Simulation summary

MACE-MPA-0 (machine-learned potential) predicts that the (110) surface of Sc5IrIn4 (space group P4/mmm) (4.5 Å film) has a surface energy σ of 0.96 J m-2. PBEsol gives the (001) surface of ScPtAg (space group P4/nmm) (8.7 Å film) a surface energy σ of 1.61 J m-2. N12 predicts that monoclinic Mg<sub>2</sub>C<sub>3</sub> (010) (space group C2/m) (9.3 Å film) has a surface energy σ of 0.69 J m-2. HSE06 predicts that orthorhombic AgLaSrSTe<sub>2</sub> (010) (space group Cmcm) (7.2 Å film) has a surface energy σ of 0.42 J m-2. EAM (force field) predicts that monoclinic Ni<sub>6</sub>Pd<sub>2</sub>Fe (001) (space group C2/m) (10.8 Å film) has a surface energy σ of 1.64 J m-2. PBEsol gives tetragonal Ni<sub>4</sub>HfMg<sub>3</sub> (110) (space group P4/mmm) (6.5 Å film) a surface energy σ of 1.51 J m-2. LDA gives orthorhombic SnLi<sub>2</sub>K<sub>2</sub>Te<sub>4</sub> (110) (space group Fmm2) (8.6 Å film) (remark: doubtful: it includes the strain energy of another functional's geometry) a surface energy σ of 0.33 J m-2. HISS predicts that tetragonal TaCrC<sub>2</sub> (110) (space group P4/mmm) (4.3 Å film) (remark: doubtful: it includes the strain energy of another functional's geometry) has a surface energy σ of 2.21 J m-2. PBEsol gives rhombohedral CoFe<sub>2</sub>Mn<sub>2</sub> (10-11) (space group R-3m) (4.2 Å film) (remark: doubtful) a surface energy σ of 3.25 J m-2. PET-MAD-S 1.6 (machine-learned potential) gives rhombohedral ordered In<sub>0.4</sub>Ga<sub>0.6</sub>As<sub>0.2</sub>Sb<sub>0.8</sub> (11-20) (space group R3m) (6.6 Å film) a surface energy σ of 0.55 J m-2. PET-OMAD-S (machine-learned potential) gives the (001) surface of Zr8CN2 (space group C2/m) (14.6 Å film) a surface energy σ of 1.31 J m-2. r2SCAN gives rhombohedral GaPdO<sub>2</sub> (11-20) (space group R-3m) (8.8 Å film) a surface energy σ of 1.42 J m-2.